Calculated properties

rhombohedral YNiAl$_4$Si$_2$ in R$\bar{3}$m, no. 166 was studied in LDA, where its N(E) within ~0.2 eV of E$_F$ equals 0.245 states/eV per atom. Within r²SCAN+rVV10, trigonal CrMo$_2$O$_8$ in P$\bar{3}$m1, no. 164 (on the lattice of WMo2O8) is found to have a reflectance R at λ = 589 nm of 12.95 %, a refractive index n (λ = 589 nm) of 2.120, an Im(ñ) at 589 nm of 0.082, a refractive index n (λ = 193 nm) of 1.633 and an Im(ñ) at 193 nm of 0.851. Within SevenNet-0+D3(BJ) (machine-learned potential), orthorhombic Zn$_2$CdTe$_3$ in Cmc2$_1$, no. 36 is found to have an E$_{form}$ of -0.38 eV atom⁻¹. cubic BTO in Pm$\bar{3}$m, no. 221 (-2.4% biaxial strain in the (001) plane) was studied in GGA-PBEsol, where its calculated min. direct gap equals 1.866 eV. When unstrained BaTiO3 (Pm-3m) is measured, the band gap is 3.41 eV (thermal gap from high-temperature equilibrium conductivity (above 600 C), conductivity minimum vs PO2).